| compound | space group | theory | remark | formation energy [eV/atom] |
|---|---|---|---|---|
| HfZrO4 | R-3m | vdW-DF-cx | doubtful: it includes the strain energy of another functional's geometry | -3.65 |
| Al3B5Sb8 | Imm2 | PET-OMat-S (machine-learned potential) | doubtful: it includes the strain energy of another functional's geometry | 0.59 |
| HfSnS2Se2 | C2 | DFT-PBEsol | - | -0.65 |
| RbPF6 | R-3 | DFT-r2SCAN | - | -3.03 |
| Li2CuAs | Fm-3m | PW91 | - | -0.36 |
| ScSbO4 | I-4 | DFT-r2SCAN | - | -2.19 |
| TiReSe4 | P-6m2 | PBE+D3(BJ) | - | -0.57 |
| ScHfCo4 | F-43m | PET-OMat-S (machine-learned potential) | - | -0.36 |
| MnGeS2 | Pmmm | DFT-PBEsol | - | -0.38 |
| Tl2BrCl | P4/mmm | DFT-PBEsol | - | -0.93 |
| CdGeSe2 | P-6m2 | DFT (LDA) | doubtful: it includes the strain energy of another functional's geometry | -0.09 |
| Mn3ZnC | Pm-3m | SevenNet-l3i5 (machine-learned potential) | - | -0.10 |